Crystal; Symmetry; System; Method; Result
rhombohedral NbTa; R-3m; on the lattice of NbMo; DFT-PBEsol; "mean distance to the nearest neighbour 2.709 Å; mean distance from the Ta site to its 6 nearest neighbours 2.709 Å"
In4Ga2Sb3As3; Cm; -; PBE+D3(BJ); calculated band gap 0.00 eV
TaNbSe2Te2; P-6m2; -; PBE+D3(BJ); density of states within about 0.2 eV of the Fermi level 1.054 states/eV per atom
orthorhombic GdCoNi4; Cmmm; +1% uniaxial strain along [100]; PET-OMat-S (machine-learned potential); volume 13.8 Å³ per atom